Simulation summary

DFT (r2SCAN) gives CuInSTe in Cc an rms deviation of sulfur atoms from their equilibrium positions along one axis at 0 K of 5.2 pm, an rms deviation of sulfur atoms from their equilibrium positions along one axis at 300 K of 10.5 pm, an rms deviation of copper atoms from their equilibrium positions along one axis at 0 K of 5.4 pm, an rms deviation of copper atoms from their equilibrium positions along one axis at 300 K of 13.2 pm, an rms deviation of indium atoms from their equilibrium positions along one axis at 0 K of 4.2 pm and an rms deviation of indium atoms from their equilibrium positions along one axis at 300 K of 11.3 pm.
DFT (r2SCAN) predicts that Be₂P₄SiSn in I-4 has an rms deviation of beryllium atoms from their equilibrium positions along one axis at 0 K of 6.7 pm, an rms deviation of beryllium atoms from their equilibrium positions along one axis at 300 K of 8.8 pm, an rms deviation of silicon atoms from their equilibrium positions along one axis at 0 K of 4.7 pm, an rms deviation of silicon atoms from their equilibrium positions along one axis at 300 K of 7.3 pm, an rms deviation of phosphorus atoms from their equilibrium positions along one axis at 0 K of 4.7 pm and an rms deviation of phosphorus atoms from their equilibrium positions along one axis at 300 K of 7.4 pm.